DFT results

1. Ti8C5O3 (space group R-3m): r²SCAN elastic constant C11 479 GPa, elastic constant C12 138 GPa, elastic constant C13 136 GPa, elastic constant C33 467 GPa, elastic constant C44 175 GPa, elastic constant C14 -5.0 GPa
2. CrB4 (space group Immm): r²SCAN elastic constant C11 509 GPa, elastic constant C12 117 GPa, elastic constant C13 99.2 GPa, elastic constant C22 615 GPa, elastic constant C23 56.5 GPa, elastic constant C33 987 GPa
3. MgRhGe (space group P4/nmm): r²SCAN elastic constant C11 179 GPa, elastic constant C12 80.3 GPa, elastic constant C13 67.8 GPa, elastic constant C33 174 GPa, elastic constant C44 29.0 GPa, elastic constant C66 88.6 GPa
4. NaAl5Ti2O12 (space group Pbam): r²SCAN elastic constant C44 91.5 GPa, elastic constant C55 109 GPa, elastic constant C66 95.0 GPa